First-principles data

HSE06@PBE run on β-gallium nitride, (110)-oriented surface, 6.4 Å film finished: calculated minimum direct band gap = 2.908 eV [observed: bulk GaN (cubic, F-43m): band gap 3.23 eV (300 K)]
DFT-PBEsol run on AlGa3Sb3Bi [Pmm2] finished: VRH shear modulus G = 26.25 GPa, polycrystalline Young's modulus (Hill) = 66.73 GPa, largest normal-mode wavenumber at the simulation cell's Brillouin-zone center = 296.7 1/cm, energy relative to the composition-weighted average of Ga4Sb3Bi and Al4Sb3Bi in their Pmm2 forms = 5.550 meV/atom, ν (Hill average) = 0.271, polycrystalline P-wave velocity = 3.828 km/s
PBE+D3(BJ) run on HfSnSe2Te2 [Pm] finished: atomic volume = 28 Å³ per atom
DFT (r2SCAN) run on In2GaPAs2 [P3m1], (11-20) surface, 6.3 Å film (remark: doubtful: it includes the strain energy of another functional's geometry) finished: γ_surf = 0.6 J/m2